First-principles data

At the transition-state theory on r2SCAN+rVV10 level, the reaction Mo(C6H6)2 → C12H11Mo* + H* (by C-H scission) at a full inhibitor layer of aniline (bound by aniline → C6H6N* + ½ H2; 2.7 per nm²), less one molecule per cell, on bare tungsten(110) (surface cell area 1.48 nm², p = 10 Pa) (remark: not checked against measurements; a by-product's leaving isn't counted; a spectator ligand has slipped on or left its metal; a structure isn't fully relaxed; an unconfirmed saddle; other bonds change too; with estimated vibrations) shows a log10 of the net turnover frequency in s⁻¹ at 150 °C, neglecting competing reactions of 4.2, a log10 of the net turnover frequency in s⁻¹ at 250 °C, neglecting competing reactions of 4.2 and a log10 of the net turnover frequency in s⁻¹ at 350 °C, neglecting competing reactions of 4.1. According to transition-state theory on ωB97M-V//r2SCAN+rVV10, the reaction O-H* + RuCp2 → O-Ru(C5H5)* + CpH (RuCp2 = bis(cyclopentadienyl)ruthenium) on hydroxylated (-111) surface of monoclinic HfO$_{2}$ with terminal and bridging OH coverages of 2.3 and 2.3 nm⁻², respectively (surface cell area 1.31 nm², p = 10 Pa) (remark: r2SCAN+rVV10 missed its lab check on sticking probabilities; an upper limit; the reference surface relaxed to a lower form) has a log10 of the net turnover frequency in s⁻¹ at 150 °C, neglecting competing reactions of -17.0, a log10 of the net turnover frequency in s⁻¹ at 250 °C, neglecting competing reactions of -13.8, a log10 of the net turnover frequency in s⁻¹ at 350 °C, neglecting competing reactions of -11.6 and a log10 of the net turnover frequency in s⁻¹ at 450 °C, neglecting competing reactions of -10.0. At the transition-state theory on r2SCAN+rVV10 level, H2 adsorbed on a full inhibitor layer of N,N-dimethylaniline (bound by PhNMe2 → C8H10N* + ½ H2; 2.2 per nm²) on bare TiN(100) surface (lateral cell area: 1.78 nm²) (remark: this method missed its lab check on layers' densities and losses) shows a log10 of the frequency factor for molecular desorption in s⁻¹ at 250 °C of 12.7, a log10 of the rate constant for non-dissociative desorption in s⁻¹ at 150 °C of 12.8, a log10 of the rate constant for non-dissociative desorption in s⁻¹ at 250 °C of 12.8, a log10 of the rate constant for non-dissociative desorption in s⁻¹ at 350 °C of 12.7 and a log10 of the rate constant for non-dissociative desorption in s⁻¹ at 450 °C of 12.7. According to ωB97M-V//r2SCAN+rVV10, the reaction Mo(CO)6 → Mo(CO)5* + CO on NH$_{2}$-functionalized α-cristobalite SiO$_{2}$(101) (4.9 groups nm⁻²) (lateral cell area: 1.63 nm²) (remark: r2SCAN+rVV10 missed its lab check on barriers; the slab has a lower form; the surface is metastable, as it has a lower form) has an activation barrier from the adsorbed state of 1.13 eV and an energy of the transition state with respect to the separated reactants of 0.60 eV. At the r2SCAN+rVV10 level, the reaction Si2Cl6 → Si(SiCl3)Cl2* + Cl* at a full inhibitor layer of aniline (bound by aniline → C6H6N* + ½ H2; 5.4 per nm²), less one molecule per cell, on bare copper(111) (lateral cell area: 1.48 nm²) (remark: not checked against measurements) shows an energy of the transition state with respect to the separated reactants of 1.45 eV, an activation barrier from the adsorbed state of 1.89 eV, an inhibitor-induced shift in transition-state energy (inhibited minus uninhibited surface, each at its best site) of 1.46 eV and a ΔE, separated reactants → adsorbed products of -0.49 eV. According to transition-state theory on optB88-vdW//r2SCAN+rVV10, bis(ethylcyclopentadienyl)ruthenium adsorbed on a full inhibitor layer of phenol (bound by phenol → C6H5O* + ½ H2; 2.5 per nm²), less one molecule per cell, on bare ruthenium(0001) (lateral cell area: 1.57 nm²) (remark: not checked against measurements; with estimated vibrations) has an Arrhenius activation energy E$_{a}$,des for desorption of the intact molecule, T = 250 °C of 1.03 eV, a log10 of the rate constant for non-dissociative desorption in s⁻¹ at 150 °C of 5.9, a log10 of the rate constant for non-dissociative desorption in s⁻¹ at 250 °C of 8.3 and a log10 of the rate constant for non-dissociative desorption in s⁻¹ at 350 °C of 9.9.